NiCo3Fe2 in P3m1, no. 156 (ε_biax = +1.5% in the (11-20) plane) was studied in PBE, where its a equals 2.532 Å, its cell length c equals 12.58 Å, its density ρ equals 8.370 g/cm3, its mean distance to the closest neighbouring atom equals 2.480 Å, its minimum first-shell distance around Ni equals 2.480 Å and its d_max from Ni to its first coordination shell equals 2.548 Å.
Within PBEsol, ZrSnS2 in R-3m, no. 166 (0.5 GPa) is found to have an a of 3.455 Å, a cell length c of 24.71 Å, a density ρ of 5.345 g/cm3, a mean distance to the closest neighbouring atom of 2.719 Å, a minimum first-shell distance around S of 2.554 Å and a d_max from S to its first coordination shell of 2.554 Å.
TiCdCu2Te4 in I-42m, no. 121 (-0.5% [110] uniaxial strain) was studied in PBE, where its a equals 6.197 Å, its cell length c equals 12.34 Å, its density ρ equals 5.591 g/cm3, its mean distance to the closest neighbouring atom equals 2.647 Å, its minimum first-shell distance around Cd equals 2.865 Å and its d_max from Cd to its first coordination shell equals 2.866 Å.
Within PBEsol, AlNb6As in Pm-3, no. 200 is found to have an a of 5.110 Å, a density ρ of 8.205 g/cm3 and a mean distance to the closest neighbouring atom of 2.620 Å.
RuMoN2 in P3m1, no. 156 (15 GPa) was studied in r2SCAN, where its a equals 2.844 Å, its cell length c equals 11.07 Å, its density ρ equals 9.637 g/cm3, its mean distance to the closest neighbouring atom equals 2.060 Å, its minimum first-shell distance around N equals 1.955 Å and its d_max from N to its first coordination shell equals 2.256 Å.
Within PBEsol, Sn2Li2C3 in R3m, no. 160 (6 GPa) is found to have an a of 3.424 Å, a cell length c of 27.07 Å, a density ρ of 5.207 g/cm3, a mean distance to the closest neighbouring atom of 2.122 Å, a minimum first-shell distance around Sn of 2.092 Å and a d_max from Sn to its first coordination shell of 2.182 Å.
Within PBE, Ti3VO8 in P-4m2 (at 5 GPa) is found to have an a of 3.766 Å, a cell length c of 9.422 Å, a density ρ of 4.008 g/cm3, a mean distance to the closest neighbouring atom of 1.920 Å, a minimum first-shell distance around V of 1.909 Å and a d_max from V to its first coordination shell of 1.934 Å.
BiPb2ScO6 in P4/mmm, no. 123 was studied in PBEsol, where its a equals 4.147 Å, its cell length c equals 8.237 Å, its density ρ equals 8.959 g/cm3 and its mean distance to the closest neighbouring atom equals 2.198 Å.
GaAlIn4Se3S3 in Cm, no. 8 (1.5 GPa) was studied in PBE+D3(BJ), where its a equals 11.45 Å, its lattice parameter b equals 3.870 Å, its cell length c equals 12.79 Å, its density ρ equals 5.581 g/cm3, its mean distance to the closest neighbouring atom equals 2.542 Å and its minimum first-shell distance around Se equals 2.609 Å.
ordered InGa0.5Al0.5O3 in P-6m2, no. 187 (+1.6% [0001] uniaxial strain) was studied in PBEsol, where its a equals 3.278 Å, its cell length c equals 12.18 Å, its density ρ equals 6.190 g/cm3, its mean distance to the closest neighbouring atom equals 1.973 Å, its minimum first-shell distance around Ga equals 1.892 Å and its d_max from Ga to its first coordination shell equals 1.998 Å.
In3FeLu2 in P63/mmc, no. 194 was studied in PBE, where its a equals 9.504 Å and its cell length c equals 7.117 Å.
ordered Cd0.25Mg0.75S0.5Se0.5 in P3m1, no. 156 (8 GPa) was studied in PBE, where its a equals 4.007 Å, its cell length c equals 13.02 Å, its density ρ equals 3.739 g/cm3, its mean distance to the closest neighbouring atom equals 2.429 Å and its ⟨d_NN⟩ (Mg site, 4-fold coordination) equals 2.429 Å.
Within PBE, NiCoSi2 in P21, no. 4 (+1% [001] uniaxial strain) is found to have an a of 4.444 Å, a lattice parameter b of 4.452 Å, a cell length c of 4.513 Å, a density ρ of 6.465 g/cm3, a mean distance to the closest neighbouring atom of 2.341 Å and a minimum first-shell distance around Ni of 2.358 Å.
ordered PbZr0.5Ti0.5O3 in I4/m, no. 87 (ε_biax = -1.6% in the (001) plane) was studied in PBEsol, where its a equals 5.564 Å, its cell length c equals 8.226 Å, its density ρ equals 8.470 g/cm3, its mean distance to the closest neighbouring atom equals 2.097 Å, its minimum first-shell distance around Zr equals 2.066 Å and its d_max from Zr to its first coordination shell equals 2.112 Å.
hexagonal niobium diboride was studied in r2SCAN, where its a equals 3.101 Å, its cell length c equals 3.323 Å, its density ρ equals 6.871 g/cm3 and its mean distance to the closest neighbouring atom equals 2.008 Å. In experiments on NbB2 (P6/mmm), a = 3.086 Å (hexagonal) and the density is 7000 kg/m³ (hexagonal).
Within PBEsol, Au2O3Cl in R-3m is found to have an a of 6.686 Å, a cell length c of 14.98 Å, a density ρ of 8.199 g/cm3 and a mean distance to the closest neighbouring atom of 2.173 Å.
Within PBE+U, FeInSr3O6 in R-3c, no. 167 is found to have an a of 9.848 Å and a cell length c of 11.32 Å.
Within PBEsol, SnZnAg6 in Pmm2, no. 25 (ε_biax = +2.4% in the (100) plane) is found to have an a of 4.568 Å, a lattice parameter b of 5.968 Å, a cell length c of 5.132 Å, a density ρ of 9.866 g/cm3, a mean distance to the closest neighbouring atom of 2.843 Å and a minimum first-shell distance around Ag of 2.813 Å.
Cu2AgCo2 in R-3m, no. 166 (ε_biax = +1.2% in the (0001) plane) was studied in PBE, where its a equals 2.663 Å, its cell length c equals 31.82 Å, its density ρ equals 8.992 g/cm3, its mean distance to the closest neighbouring atom equals 2.524 Å, its minimum first-shell distance around Cu equals 2.561 Å and its d_max from Cu to its first coordination shell equals 2.786 Å.
Within PBE, Al5NbTi2 in Pmm2, no. 25 is found to have an a of 3.911 Å, a lattice parameter b of 4.039 Å, a cell length c of 8.187 Å, a density ρ of 4.154 g/cm3, a mean distance to the closest neighbouring atom of 2.760 Å and a minimum first-shell distance around Al of 2.720 Å.
dinickel orthosilicate (Ni2SiO4) in Fd-3m, no. 227 (ε_biax = +2.4% in the (111) plane) was studied in PBEsol, where its a equals 8.090 Å, its density ρ equals 5.263 g/cm3, its mean distance to the closest neighbouring atom equals 1.782 Å, its minimum first-shell distance around Si equals 1.672 Å, its d_max from Si to its first coordination shell equals 1.677 Å and its lattice strain Δd/d_0 of the (111) planes equals -2.299 %. In experiments on unstrained Ni2SiO4 (spinel, Fd-3m), a = 8.045 Å. In experiments on unstrained Ni2SiO4 (γ (spinel), Fd-3m), the density is 5.348 g/cm³ (296 K, X-ray diffraction).
CoRuAs in Pnma, no. 62 was studied in PBE, where its a equals 5.078 Å, its lattice parameter b equals 3.798 Å and its cell length c equals 8.129 Å.
CoWP in Pnma (-1.5% biaxial strain in the (001) plane) was studied in PBE, where its a equals 5.702 Å, its lattice parameter b equals 3.697 Å, its cell length c equals 6.834 Å, its density ρ equals 12.62 g/cm3, its mean distance to the closest neighbouring atom equals 2.242 Å and its minimum first-shell distance around W equals 2.396 Å.
Within LDA, MgLu2O4 in I4/mmm (at 6 GPa) is found to have an a of 3.625 Å, a cell length c of 11.21 Å, a density ρ of 9.886 g/cm3, a mean distance to the closest neighbouring atom of 1.946 Å, a minimum first-shell distance around O of 1.812 Å and a d_max from O to its first coordination shell of 2.056 Å.